Computed values

Q: What does RPBE//r²SCAN+rVV10 give for the reaction Mo(NMe2)4 → Mo(NMe2)3* + NMe2* (Mo(NMe2)4 = tetrakis(dimethylamido)molybdenum) on bare Co(0001) (0.84 nm² cell) (remark: not checked against measurements)?
A: The reaction energy to the adsorbed products, relative to the separated reactants is 0.87 eV.

Task: estimate the RPBE ΔSCF on r²SCAN+rVV10 geometries result for a surface Ru atom (bonded to 2 H and 9 Ru, and to N of the adsorbate; 0.1 Å above the adsorbate-free surface's top heavy atom; one of 3 alike) beside reacted atomic N (turned into NH (with H from the slab, on Ru)) on Ru(0001) fully covered with fcc-site H (areal coverage of 0.99 per square nanometer) (remark: other products may be lower).
Answer: ruthenium 3d5/2 electron binding energy below the Fermi level after calibration against a single experimental peak 280.06 eV and EB(Ru 3d5/2) − EB(substrate Ru 3d5/2) 0.06 eV

Q: What does r²SCAN+rVV10 give for the band of the antisymmetric C-H stretch of CH3 bonded to N (the higher in wavenumber of 2 such; 3 modes per cell) at the reacting site after the step Si-H* + HfCp(NMe2)3 → Si-Hf(C5H5)(NMe2)2* + HNMe2 on Si(100)-(2×1), with one H on each dimer atom (1.2 nm² cell) (remark: not checked against measurements; this method's intensities are noisy on Si and Ge, and weak ones by twofold or more; the product may have lower forms)?
A: The surface-normal component of the infrared intensity per cell is 3.8 km/mol.

Task: estimate the r²SCAN+rVV10 result for HCOOH adsorbed on amorphous Al2O3 with 7.2 OH per nm² (1.11 nm² cell) (remark: not checked against measurements; includes a surface proton's move; one patch of a glass that a learned potential made; the slab has a lower form).
Answer: molecular ΔE_ads (negative for binding) -1.32 eV

Task: estimate the HSE06 result for the H interstitial (H_i) in zinc blende Ge0.5Si0.5.
Answer: (-1/+1) defect level above the top of the valence band 0.50 eV and (-1/+1) defect level below the bottom of the conduction band 0.60 eV

Task: estimate the LAK ΔSCF on r²SCAN geometries result for an O atom (of a hydroxyl; neighbours Zn at 2.05 Å (which has 5 O), Zn at 2.06 Å (4 O), In at 2.37 Å (5 O); H at 0.966 Å; 0.97 Å from the defect) at interstitial H (charge +1; as a hydroxyl; nearest metals Zn at 2.5 Å, Zn at 2.6 Å, In at 2.8 Å, Zn at 2.8 Å and Zn at 2.9 Å) in amorphous 1:1:2 indium-gallium-zinc oxide (remark: a learned potential made the glass; without the cell's charged background, about 0.2 eV higher per unit of positive charge).
Answer: ΔEB(O 1s) with respect to the pristine-film O average 1.89 eV

Task: estimate the r2SCAN result for an O atom (bonded to 3 In at 2.00 to 2.10 Å) in amorphous InGaO_x (In/Ga = 2/1) (quenched structure 2, no defects) (remark: such values missed their lab check; a learned potential made the glass).
Answer: C_Q (e²qQ/h) of ¹⁷O 5.54 MHz and electric-field-gradient (EFG) asymmetry η 0.58

Q: What does r²SCAN on r²SCAN+rVV10 geometries give for intact adsorbed Hf(NMe2)4 on clean (110)-oriented NiAl surface (areal coverage of 1.08 per square nanometer)?
A: The work function Φ of the adsorbate/substrate system is 3.41 eV.

Q: What does r2SCAN give for D8m W5Si3?
A: The lattice parameter along the a axis is 9.618 angstrom and the c is 4.941 angstrom.
Experiment gives it a = 9.64, c = 4.93 Å (body-centered tetragonal, X-ray diffraction).

Q: What does LAK on r²SCAN geometries give for an O atom (bonded to 1 In, 1 Ga and 2 Zn; to 1 In, 1 Ga and 1 Zn without the defect; 2.52 Å from the defect) at an O vacancy holding one H (charge -1; as H on metal; the missing O was bonded to 1 In, 1 Ga and 1 Zn; nearest metals Zn at 1.6 Å, In at 2.0 Å, Ga at 2.5 Å, Zn at 3.1 Å and Zn at 3.5 Å) in InGaZnO4 quenched into the amorphous state at 270 K ps⁻¹ (remark: such values missed their lab check; a learned potential made the glass; it may ionize in a larger cell; metals trap two of the electrons, and in HSE06 such forms are almost never as stable as charge +1; includes a lasting rearrangement of the glass)?
A: The C_Q (e²qQ/h) of ¹⁷O is -2.00 MHz.

Task: estimate the ωB97M-V//ωB97X-D3(BJ) result for the gas-phase dissociative ionization e⁻ + SeH(OEt) → SeH + OEt⁺ (rearranged) + 2 e⁻ (remark: not checked against measurements).
Answer: thermochemical threshold at 0 K 8.34 eV

Q: What does r²SCAN+rVV10 give for one Cd atom on defect-free freestanding single-layer 1T-PtSe2 (at the saddle point for penetration through the sheet)?
A: The out-of-plane distance from the centre plane of the sheet is 1.54 angstrom, the Cd Bader charge is 0.68 e, the local magnetic moment on the Cd atom from Hirshfeld partitioning is 0.01 μ_B, the total magnetisation is 2 μ_B, the shortest cadmium–selenium distance is 2.56 angstrom and the shortest cadmium–platinum distance is 2.68 angstrom.

Task: estimate the r2SCAN result for vacant O site near the boundary between non-crystalline SiO2 and non-crystalline InGaZnO4 (1.3 Å into the amorphous SiO2 from interface 2, total charge +1, reaction: among the atoms of Si-H-Si, a step that breaks In-O, Zn-O, Zn-O, O-Si and Si-H and forms In-O, Zn-O, Si-Si and O-H) (remark: one path at one site in one model; a more direct path may be much lower; the products have a lower arrangement; only H's modes are counted; not checked against measurements).
Answer: ZPE(TS) − ZPE(initial state), H isotope -0.081 eV, forward-barrier shift from zero-point motion with deuterium -0.057 eV, zero-point correction to the reverse barrier with hydrogen -0.128 eV, zero-point contribution to the barrier of the back reaction with deuterium -0.091 eV, reaction ZPE change, products minus reactants, with ¹H 0.047 eV and ΔZPE of reaction for D 0.033 eV

Q: What does r²SCAN + Boltzmann transport give for Y-terminated D019 Al3Y(10-10) with a flat, clean surface (termination with the outermost layer 0.24 Å above the (Al) layer beneath it, primitive surface unit cell) (remark: this method missed its lab check on pure metals)?
A: The 1 - p (0 for a specular surface) is 0.177, the Δρ·d per surface, thick-film limit, averaged over current directions is 5.03 μΩ cm nm, the resistivity increase due to surface scattering times film thickness, per surface, for thick films carrying current along [0001] is 1.74 μΩ cm nm, the resistivity increase due to surface scattering times film thickness, per surface, for thick films carrying current along [1-210] is 8.33 μΩ cm nm, the unrelaxed 1 − p, with p the Fuchs specularity parameter (0 for specular reflection) is 0.187 and the thickness-normalised excess resistivity Δρ·d for one surface of a thick film, 100% diffuse scattering is 28.51 μΩ cm nm.

Q: What does B3LYP-D4/C-PCM with no outer waters give for aqueous [TaOCl(OH)4]²⁻ (distorted octahedral, singlet)?
A: The Ta–Cl bond distance is 2.830 angstrom, the length of the terminal Ta–oxo bond is 1.781 angstrom and the d(Ta–OH) is 2.028 angstrom.

Q: What does r2SCAN give for a Ga atom (neighbours O at 1.81, 1.85 and 1.86 Å; H at 1.58 Å; nearest metal Ga at 2.98 Å; 1.58 Å from the defect) at an O vacancy holding one H (charge -1; as H on metal; the missing O was bonded to 2 In and 1 Ga; nearest metals Ga at 1.7 Å, In at 2.3 Å, In at 2.4 Å, Ga at 3.1 Å and In at 3.2 Å) in amorphous In-Ga oxide (In:Ga = 1:1) (remark: not checked against measurements; a learned potential made the glass; metals trap two of the electrons, and in HSE06 such forms are almost never as stable as charge +1; without the cell's charged background, about 0.2 eV higher per unit of positive charge; with the core hole its sign may differ)?
A: The initial-state Ga 1s core-level shift (CLS) from the mean Ga binding energy in the defect-free film is 0.25 eV and the initial-state Ga 1s core-level binding energy shift relative to the same atom in the defect-free structure is 0.22 eV.